Calculated properties

compound & space group & functional & volume [Å³/atom] \\
\hline
IrPtO$_{4}$ & Cmmm & DFT (r2SCAN) & 10.8 \\
zinc titanium nitride & Pmc2$_{1}$ & DFT (r2SCAN) & 11.9 \\